Compound  Space group  Case  Functional  Surface energy [J/m2]
Al3SbTe3  R3m  (10-14) surface  r²SCAN  0.43
cadmium telluride (CdTe)  P3̄m1, trigonal  (101̄0) surface plane  r²SCAN+rVV10  0.20